We ran r²SCAN+rVV10 on the reaction Cl* + H* → HCl(g) (recombinative desorption) at two bonded surface atoms (Ga-Cl and N-H) on GaN (11-20) surface, otherwise clean (lateral cell area of 1.14 nm²) (remark: other bonds change too; the saddle covers only part of the step) and found that its ZPE contribution to the activation energy is -0.12 eV. When the etch step CHF3(g) → CHF2 (on 1 Al and 1 O) + F (on 1 Al) (CHF3 breaking its C-F bond) on bare α-Al2O3(1-102) (1.22 nm² cell) is calculated with r²SCAN+rVV10, the zero-point energy correction to the barrier relative to the adsorbed reactant is -0.07 eV, the ZPE correction to the transition-state energy relative to the separated reactants is -0.04 eV, the zero-point contribution to the adsorption energy of the reactant is 0.03 eV and the ZPE correction to the reaction energy (separated reactants → product) is 0.02 eV. We ran r²SCAN+rVV10 on the reaction O-H* + O-B(OiPr)2* → (O)2B(OiPr)* + iPrOH (later ligand exchange; following O-H* + B(OiPr)3 → O-B(OiPr)2* + iPrOH; the grafted B is bonded to one O of the surface) on a-SiO₂ slab with a surface OH concentration of 4.1 per nm² (lateral cell size 1.45 nm²) (remark: one patch of a glass that a learned potential made) and found that its ΔZPE of the activation barrier is -0.16 eV and its zero-point contribution to the reaction energy, products at infinite separation is -0.07 eV. We ran r²SCAN+rVV10 on the etch step (*N)2(*NH)Ti(NH2) + HF(g) + H2O(g) → (*N)2(*NH)TiF + H2O(g) + NH3(g) (HF replacing NH2, with H2O as the proton's relay; Ti in place of the reacting Si atom) on β-Si₃N₄(0001) with a mixed termination of 6.0 NH₂ nm⁻² and 6.0 NH nm⁻² (1.50 nm² slab model) (remark: a proton is already shared or passed in the adsorbed state) and found that its zero-point energy correction to the barrier relative to the adsorbed reactant is -0.18 eV and its zero-point vibrational energy (ZPVE) correction to the coadsorption energy of the two unreacted molecules is 0.26 eV. When the etch step (*Si)SiF3 + Br(g) → *Si• + SiBrF3(g) (Br• breaking the last Si-Si back bond; once the site has reacted with 2 F2) on Si(111) covered by 1 ML F (one per top Si atom) (A = 1.15 nm² per surface cell) is calculated with r²SCAN+rVV10 (remark: an adsorbed atom starts beneath the surface), the ZPE correction to the activation energy from the adsorbed state is -0.02 eV. When the reaction B(C2H5)3(g) + H* → B(C2H5)2* + C2H6(g) (exchange with a surface group; the molecule's C atom bonds to the surface group's H atom, and the rest of the molecule stays on the surface) at a surface In atom on H/InN(0001) (H adatoms at 0.75 per surface atom, 1.30 nm² cell) is calculated with r²SCAN+rVV10, the ZPE correction to the activation barrier, relative to the adsorbed state is 0.03 eV, the zero-point energy correction to the transition-state energy relative to the separated reactants is 0.05 eV, the ZPE contribution to the adsorption energy of the precursor state before reaction is 0.02 eV and the ΔZPE of reaction (separated reactants → separated products) is 0.02 eV. When the reaction N-AlEt2* + NH2 → N-AlEt(CH2CH2)* + NH3 (hydrogen abstraction by a radical; following N-H* + AlEt3 → N-AlEt2* + C2H6; the grafted Al is bonded to one N and one NH2 of the surface) on AlN(10-10) surface with one NH₂ bonded to each topmost Al atom and one H to each topmost N atom (lateral cell size 0.93 nm²) is calculated with r²SCAN+rVV10, the ZPE correction to the activation energy relative to the adsorbed state is -0.09 eV, the zero-point energy correction to the transition-state energy relative to the separated reactants is -0.02 eV and the ΔZPE (separated reactants → separated products) is 0.03 eV. When the reaction GeCl4(g) → GeCl3* + Cl* (dissociative adsorption; GeCl3 goes to the Ge atom and Cl to the Sn atom) at the two atoms of one dimer (bare Ge and bare Sn) on H/Ge(001)-(2×1), H-covered everywhere but the reaction site (lateral cell area of 2.56 nm²) is calculated with r²SCAN+rVV10 (remark: the saddle covers only part of the step), the ZPE correction to the activation barrier, relative to the adsorbed state is -0.03 eV and the zero-point energy correction to the transition-state energy relative to the separated reactants is -0.02 eV.